First-principles data

1. a-Ni₀.₅₀Si₀.₅₀/Si (contact sample 4, dopant: Sb_Si, plane 3, site 3, NN: 4 Si): DFT (r2SCAN) dopant-induced volume change 8.53 Å^3, residual energy E_res after removing the dopant 0.00079 eV, residual volume change after dopant removal (absolute value) 0.060 Å^3
2. O–Si(IV)–O jump of carbon around site 60 (∠Si–O–Si = 133° and 140°) in model A of amorphous SiO₂ strained by +0.2%: PET-MAD (a learned potential) energy change ΔE of the diffusion jump 0.224 eV, migration barrier 2.38 eV
3. Se-doped a-Ti₀.₅₀Si₀.₅₀/Si contact (sample 11, dopant on Si site 1 in the film, coordination 6 Ti + 2 Si): PET-MAD (a learned potential, unrelaxed) segregation energy E_seg from the bulk -1.05 eV
4. Σ27(115) copper grain boundary (second variant) with sulfur occupying interstice 3: r2SCAN (our DFT code, on a learned potential's structure, coarse mesh) average segregation energy per defect -0.422 eV, specific grain-boundary energy 0.412 J m-2
5. B for Si in plane 2 (site 1, with 3 Ge and 1 Si as neighbours) at a contact of amorphous Ti0.50(Si,Ge)0.50 on Si0.5Ge0.5, wide sample 9: a tunnelling model on r2SCAN (VASP, relaxed) log10 of the specific contact resistance in Ω cm² -9.25
6. atomic oxygen on the Ir monolayer supported on Os/Ru(0001) at a strain of -4.2%: PET-MAD (a learned potential) adsorption energy ΔE_O at θ = 1/4 ML -2.19 eV, differential O adsorption energy from 1/4 to 1/2 ML -1.86 eV, differential O adsorption energy from 1/2 to 1 ML -0.37 eV, ν(O–surface) at 1/4 ML coverage 535 1/cm
7. insertion reaction of GaCl with the H₃Si–AsH₂ σ bond: OrbMol (a learned potential, on PBE0 structures) BE of the complex 14.42 kJ mol⁻¹, Δ_rE -39.98 kJ mol⁻¹
8. Si diffusion via the O–Si⁴⁺–O path around site 32 in a-SiO₂ model E (∠Si–O–Si = 120° and 133°, strain ε = +2.0%): HSE06 (VASP, on relaxed structures) energy change ΔE of the diffusion jump 0.334 eV, migration barrier 1.21 eV
9. substitutional In on Si site 4 (2 Hf and 4 Si neighbors) in layer 2 of the a-Hf₀.₅₀Si₀.₅₀/Si interface (sample 3): PET-MAD (a learned potential, unrelaxed) segregation energy E_seg from the bulk -0.908 eV
10. O₂ on O-covered Rh(111) (θ_O = 1/2 ML): HSE06 (VASP) ΔE‡(O₂ dissociation) 0.32 eV, O₂ dissociative adsorption energy E_ads -1.65 eV, electron work function prior to the arrival of O₂ 6.63 eV
11. O/Nb(110) after exposure to 2 L of O₂ at 600 K: kinetic Monte Carlo on the mean of r2SCAN and BEEF-vdW θ_O 0.15 ML
12. substitutional Se on Si site 1 (1 Co and 3 Si neighbors) in layer 1 of the a-Co₀.₅₀Si₀.₅₀/Si interface (sample 2): r2SCAN (VASP, relaxed) segregation energy E_seg from the bulk -1.49 eV, n-SBH change -0.413 eV, dopant-induced volume change 6.20 Å^3
13. chemisorbed O on 1 ML Mo/Pt(111) strained by +7%: BEEF-vdW (VASP) adsorption energy ΔE_O at θ = 1/4 ML -4.55 eV, differential O adsorption energy from 1/4 to 1/2 ML -4.38 eV, differential O adsorption energy from 1/2 to 1 ML -3.69 eV, Φ(1/4 ML) − Φ(clean) -0.16 eV, ν(O–surface) at 1/4 ML coverage 458 1/cm
14. a-Ni₀.₅₀Si₀.₅₀/Si (contact sample 1, dopant: B_Si, plane 2, site 1, NN: 4 Si): r2SCAN (VASP, relaxed) segregation energy E_seg from the bulk -0.459 eV, n-SBH change 0.213 eV, dopant-induced volume change -9.27 Å^3
15. substitutional In on Si site 1 (2 Ge and 2 Si neighbors) in layer 3 of the a-Ti₀.₆₂(Si,Ge)0.38/Si₀.₅Ge₀.₅ interface (sample 1): DFT (r2SCAN) dopant-induced volume change 8.12 Å^3, residual energy E_res after removing the dopant 0.00056 eV, residual volume change after dopant removal (absolute value) 0.10 Å^3
16. a Σ5(210) grain boundary in Cu with Si in hole 1, in a 2-fold cell: DFT (r2SCAN) average segregation energy per defect -0.444 eV, specific grain-boundary energy 0.759 J m-2, excess volume V_ex 0.741 Å, GB resistance-area product (RA) 0.3496 fΩ m²
17. Σ3 (110) twist grain boundary in Mo with C atoms at interstitial sites 1 and 2: PET-MAD (a learned potential) average segregation energy per defect -1.18 eV, specific grain-boundary energy -1.14 J m-2, excess volume V_ex 0.427 Å
18. (101̄1) grain boundary in Ru with C at interstitial site 1 and a vacancy at the expanded site, in a 2-fold supercell: PET-MAD (a learned potential) average segregation energy per defect -0.238 eV, excess volume V_ex 0.626 Å
19. a Σ9(221) grain boundary in Cu with C in hole 1 and C in hole 3 and C for its roomy atom and S for its tight atom: DFT (r2SCAN) average segregation energy per defect -0.879 eV, specific grain-boundary energy -2.07 J m-2, excess volume V_ex 2.27 Å, GB resistance-area product (RA) 2.147 fΩ m²
20. F-decorated (213̄0) grain boundary of Ru (interstitial site no. 1): PET-MAD (a learned potential) average segregation energy per defect -1.98 eV, specific grain-boundary energy 0.469 J m-2, excess volume V_ex 0.517 Å
21. H hopping along Si⁰-Si³⁺-CH2(for O) at a Si(110)/SiO2 interface, model H (entry 52: Si-Si 2.31 Å, Si-O-Si 146°): PET-MAD (a learned potential) energy change ΔE of the diffusion jump 0.367 eV, migration barrier 1.45 eV
22. Σ11(113) grain boundary in Ir with substitutional P at the loose site in a 2-fold supercell: PET-MAD (a learned potential) average segregation energy per defect -0.113 eV, specific grain-boundary energy 0.377 J m-2, excess volume V_ex 0.720 Å
23. substitutional Sb on Si site 1 (3 Ge and 1 Si neighbors) in layer 3 of the a-Ti₀.₃₃(Si,Ge)0.67/Si₀.₅Ge₀.₅ interface (sample 4): a tunnelling model on r2SCAN (VASP, relaxed) log10 of the specific contact resistance in Ω cm² -9.29
24. Cu Σ5(100) twist GB: r2SCAN (our DFT code, on a learned potential's structure) GB resistance-area product (RA) 0.1588 fΩ m²